{"formula": "wurtzite Al₀.₆₇Sc₀.₃₃N doped with 16.7% Ga on the cation sites", "case": "(0001) epitaxial film, -3% biaxial strain, alloy modeled by one Al₂₄Sc₁₆Ga₈N₄₈ SQS", "xc": "r2SCAN+rVV10", "mean qB(Al) [e]": 2.50, "mean qB(Sc) [e]": 1.87, "mean qB(Ga) [e]": 1.64, "mean qB(N) [e]": -2.14}
{"formula": "wurtzite-structure AlN containing 8.33 at.% calcium and 8.33 at.% titanium relative to total cations", "case": "(0001) epitaxial film, +2% biaxial strain, alloy modeled by one Al₄₀Ca₄Ti₄N₄₈ SQS", "xc": "r2SCAN+rVV10", "mean qB(Al) [e]": 2.49, "mean qB(Ca) [e]": 1.44, "mean qB(Ti) [e]": 2.05, "mean qB(N) [e]": -2.37}
{"formula": "Lu-substituted Al₀.₈₃Sc₀.₁₇N in the zinc blende structure, with a Lu cation site fraction of 8.33%", "case": "fully relaxed, single Al₃₆Sc₈Lu₄N₄₈ SQS", "xc": "r2SCAN+rVV10", "mean qB(Al) [e]": 2.48, "mean qB(Sc) [e]": 1.86, "mean qB(Lu) [e]": 1.90, "mean qB(N) [e]": -2.33}
{"formula": "wurtzite-structure Al₀.₇₅Sc₀.₂₅N containing 8.33 at.% zinc and 8.33 at.% titanium relative to total cations", "case": "fully relaxed, single Al₂₈Sc₁₂Ti₄Zn₄N₄₈ SQS", "xc": "r2SCAN+rVV10", "mean qB(Al) [e]": 2.49, "mean qB(Ti) [e]": 2.04, "mean qB(Sc) [e]": 1.89, "mean qB(Zn) [e]": 1.09, "mean qB(N) [e]": -2.19}
{"formula": "wurtzite-structure AlN containing 8.33 at.% beryllium and 8.33 at.% titanium relative to total cations", "case": "fully relaxed, single Al₄₀Be₄Ti₄N₄₈ SQS", "xc": "r2SCAN+rVV10", "mean qB(Al) [e]": 2.50, "mean qB(Be) [e]": 1.73, "mean qB(Ti) [e]": 2.04, "mean qB(N) [e]": -2.40}
{"formula": "wurtzite AlN with Sb on 4.17% of the cation sites", "case": "stress-free, one quasi-random Al46Sb2N48 cell", "xc": "r2SCAN+rVV10", "mean qB(Al) [e]": 2.50, "mean qB(Sb) [e]": 1.48, "mean qB(N) [e]": -2.46}
{"formula": "tetragonal Hf₀.₅Zr₀.₅O₂ (P42/nmc) whose cation sites are 12.5% Al and 6.25% Ce and whose O sites are 3.12% vacant for charge compensation", "case": "fully relaxed, single Hf₁₃Zr₁₃Al₄Ce₂O₆₂ SQS", "xc": "r2SCAN+rVV10", "remark": "the tetragonal cell is distorted, and is tetragonal only on average", "mean qB(Al) [e]": 2.58, "mean qB(Hf) [e]": 2.73, "mean qB(Zr) [e]": 2.68, "mean qB(Ce) [e]": 2.42, "mean qB(O) [e]": -1.38}
{"formula": "zinc blende Al0.75Sc0.25N with Ga on 16.7% of the cation sites", "case": "stress-free, one quasi-random Al28Sc12Ga8N48 cell", "xc": "r2SCAN+rVV10", "mean qB(Al) [e]": 2.48, "mean qB(Sc) [e]": 1.87, "mean qB(Ga) [e]": 1.61, "mean qB(N) [e]": -2.19}
{"formula": "wurtzite Al₀.₈₃Sc₀.₁₇N doped with 16.7% In on the cation sites", "case": "fully relaxed, single Al₃₂Sc₈In₈N₄₈ SQS", "xc": "r2SCAN+rVV10", "mean qB(Al) [e]": 2.49, "mean qB(In) [e]": 1.53, "mean qB(Sc) [e]": 1.89, "mean qB(N) [e]": -2.23}
{"formula": "h-BN-like AlN with 16.7% Sc substitution on the cation sublattice, layers constrained to be planar", "case": "in-plane cell vectors of the wurtzite phase's (0001) plane scaled by +3% biaxial strain, one special quasi-random Al₄₀Sc₈N₄₈ cell", "xc": "r2SCAN+rVV10", "mean qB(Al) [e]": 2.52, "mean qB(Sc) [e]": 1.87, "mean qB(N) [e]": -2.41}
{"formula": "polar orthorhombic (Pca21) ZrO2 with Al on 6.25% of the cation sites and compensating vacancies on 1.56% of the O sites", "case": "clamped to the polar phase's (001) plane at 0% biaxial strain, in its own lowest orientation, one quasi-random Zr30Al2O63 cell", "xc": "r2SCAN+rVV10", "mean qB(Al) [e]": 2.59, "mean qB(Zr) [e]": 2.69, "mean qB(O) [e]": -1.36}
{"formula": "wurtzite AlN doped with 20.8% Sc on the cation sites", "case": "fully relaxed, single Al₃₈Sc₁₀N₄₈ SQS", "xc": "r2SCAN+rVV10", "mean qB(Al) [e]": 2.50, "mean qB(Sc) [e]": 1.89, "mean qB(N) [e]": -2.37}
{"formula": "t-phase Hf₀.₅Zr₀.₅O₂ (P42/nmc) with 6.25% Al (cation-site basis) and 1.56% compensating O vacancies (O-site basis)", "case": "epitaxially strained to the (111) plane of the polar phase at -1% biaxial strain, in its own lowest-energy orientation, single Hf₁₅Zr₁₅Al₂O₆₃ SQS", "xc": "r2SCAN+rVV10", "remark": "the tetragonal cell is distorted, and is tetragonal only on average", "mean qB(Al) [e]": 2.59, "mean qB(Hf) [e]": 2.73, "mean qB(Zr) [e]": 2.69, "mean qB(O) [e]": -1.37}
{"formula": "Zr-doped wurtzite Al₀.₇₅Sc₀.₂₅N with Zr on 6.25% of cation sites and charge-compensating vacancies on 2.08% of cation sites", "case": "fully relaxed, single Al₃₂Sc₁₂Zr₃N₄₈ SQS", "xc": "r2SCAN+rVV10", "mean qB(Al) [e]": 2.50, "mean qB(Sc) [e]": 1.89, "mean qB(Zr) [e]": 2.32, "mean qB(N) [e]": -2.28}
{"formula": "h-BN-like AlN with 16.7% In substitution on the cation sublattice, layers constrained to be planar", "case": "in-plane cell vectors of the wurtzite phase's (0001) plane scaled by +1% biaxial strain, one special quasi-random Al₄₀In₈N₄₈ cell", "xc": "r2SCAN+rVV10", "mean qB(Al) [e]": 2.52, "mean qB(In) [e]": 1.64, "mean qB(N) [e]": -2.37}
{"formula": "wurtzite-structure AlN containing 8.33 at.% calcium and 8.33 at.% zirconium relative to total cations", "case": "(0001) epitaxial film, +1% biaxial strain, alloy modeled by one Al₄₀Ca₄Zr₄N₄₈ SQS", "xc": "r2SCAN+rVV10", "mean qB(Al) [e]": 2.49, "mean qB(Ca) [e]": 1.44, "mean qB(Zr) [e]": 2.30, "mean qB(N) [e]": -2.39}
{"formula": "wurtzite-structure AlN containing 8.33 at.% magnesium and 8.33 at.% titanium relative to total cations", "case": "(0001) epitaxial film, -1% biaxial strain, alloy modeled by one Al₄₀Mg₄Ti₄N₄₈ SQS", "xc": "r2SCAN+rVV10", "mean qB(Al) [e]": 2.50, "mean qB(Mg) [e]": 1.69, "mean qB(Ti) [e]": 2.04, "mean qB(N) [e]": -2.39}
{"formula": "wurtzite-structure AlN containing 16.7 at.% magnesium and 16.7 at.% titanium relative to total cations", "case": "(0001) epitaxial film, +2% biaxial strain, alloy modeled by one Al₃₂Mg₈Ti₈N₄₈ SQS", "xc": "r2SCAN+rVV10", "mean qB(Al) [e]": 2.49, "mean qB(Mg) [e]": 1.70, "mean qB(Ti) [e]": 2.04, "mean qB(N) [e]": -2.29}
{"formula": "t-phase HfO₂ (P42/nmc) with 12.5% Al (cation-site basis) and 3.12% compensating O vacancies (O-site basis)", "case": "epitaxially strained to the (111) plane of the polar phase at 0% biaxial strain, in its own lowest-energy orientation, single Hf₂₈Al₄O₆₂ SQS", "xc": "r2SCAN+rVV10", "remark": "the tetragonal cell is distorted, and is tetragonal only on average", "mean qB(Al) [e]": 2.58, "mean qB(Hf) [e]": 2.73, "mean qB(O) [e]": -1.40}
{"formula": "wurtzite AlN with Mg on 8.33% of the cation sites and Hf on 8.33% of the cation sites", "case": "stress-free, one quasi-random Al40Mg4Hf4N48 cell", "xc": "r2SCAN+rVV10", "mean qB(Al) [e]": 2.50, "mean qB(Mg) [e]": 1.70, "mean qB(Hf) [e]": 2.33, "mean qB(N) [e]": -2.42}
{"formula": "wurtzite AlN doped with 33.3% In on the cation sites", "case": "(0001) epitaxial film, -1% biaxial strain, alloy modeled by one Al₃₂In₁₆N₄₈ SQS", "xc": "r2SCAN+rVV10", "mean qB(Al) [e]": 2.49, "mean qB(In) [e]": 1.55, "mean qB(N) [e]": -2.18}
{"formula": "Hf₀.₅Zr₀.₅O₂ in the polar orthorhombic Pca2_1 structure with Al replacing 6.25% and Sc replacing 6.25% of the cations, charge-balanced by vacancies on 3.12% of the O sites", "case": "fully relaxed, single Hf₁₄Zr₁₄Al₂Sc₂O₆₂ SQS", "xc": "r2SCAN+rVV10", "remark": "a more distorted form of the stress-free polar phase is lower", "mean qB(Al) [e]": 2.59, "mean qB(Hf) [e]": 2.72, "mean qB(Zr) [e]": 2.68, "mean qB(Sc) [e]": 2.11, "mean qB(O) [e]": -1.37}
{"formula": "wurtzite AlN doped with 8.33% Lu on the cation sites", "case": "(0001) epitaxial film, -1% biaxial strain, alloy modeled by one Al₄₄Lu₄N₄₈ SQS", "xc": "r2SCAN+rVV10", "mean qB(Al) [e]": 2.50, "mean qB(Lu) [e]": 1.92, "mean qB(N) [e]": -2.45}
{"formula": "Al₀.₇₅Sc₀.₂₅N:Ge with compensating cation vacancies, layered hexagonal with the layers fixed flat, cation-site fractions 6.25% Ge and 2.08% vacant", "case": "fully relaxed, single Al₃₂Sc₁₂Ge₃N₄₈ SQS", "xc": "r2SCAN+rVV10", "mean qB(Al) [e]": 2.51, "mean qB(Sc) [e]": 1.89, "mean qB(Ge) [e]": 2.11, "mean qB(N) [e]": -2.28}